First-principles data

| Formula | Space group | Case | Method | DOS within ~0.4 eV of EF [states/eV per atom] |
|---|---|---|---|---|
| orthorhombic ordered TaW0.75Mo0.25 | Pmmm | tantalum-site niobium (NbTa) (next to 4 Mo and 4 W), site fraction 1/16 | GGA-PBEsol | 0.761 |